{"compound": "CuAu-I ordered In0.5Ga0.5As", "space_group": "P-4m2, tetragonal", "system": "Si incorporated on the Ga sublattice next to an As vacancy defect, ordered alloy structure", "method": "HSE", "remark": "shallow levels aren't counted", "most positive stable charge state [e]": 2, "min. stable charge state [e]": 0}
{"compound": "SrMgNiH4", "space_group": "P2_13, cubic", "system": "Ni vacancy defect, at the chemical potentials of the host's decomposition phases", "method": "r2SCAN with HSE06 band edges", "remark": "further charges may be stable", "formation energy E_f of the defect with charge 0 for a Fermi level at the top of the valence band [eV]": 0.73, "formation energy E_f of the defect with charge -2 for a Fermi level at the top of the valence band [eV]": 6.16}